DFT results

Crystal & Space group & Functional & Result \\
\hline
orthorhombic SrPt6Au6 & Immm & r²SCAN & energy of formation -0.24 eV per atom \\
trigonal Ti4Co2Pt3 & P-3m1 & r²SCAN & interband ε2 (0.5 eV) 59; interband ε2 (0.75 eV) 36; interband ε2 (1 eV) 29; interband ε2 (1.25 eV) 26; interband ε2 (1.5 eV) 24; interband ε2 (2 eV) 23 \\
tetragonal CoGaRhO4 & P4_122 & r2SCAN+U & nearest neighbours (Ga–O) 1.86 Å; nearest neighbours (Rh–O) 2.04 Å; nearest neighbours (Co–O) 2.07 Å \\
monoclinic Sc3Pt2Si4 & C2/m & r²SCAN & bulk modulus 135 GPa \\
tetragonal YCuBC & P4/nmm & r²SCAN & field gradient Vzz (B) -2.21 ×10²¹ V/m²; field gradient's asymmetry (B) 0.00; quadrupole coupling size (B) 2.17 MHz; highest NQR line (B) 1.08 MHz; field gradient Vzz (C) -3.41 ×10²¹ V/m²; field gradient's asymmetry (C) 0.00 \\
rock-salt HgPo & - & HSE06 & theoretical band gap 0.00 eV \\
Re3S4Br & P21/c & r²SCAN & volume 24.0 Å³ per atom \\
monoclinic Rb2LaScS4 & P2/m & r2SCAN+rVV10 & volume 27.2 Å³ per atom \\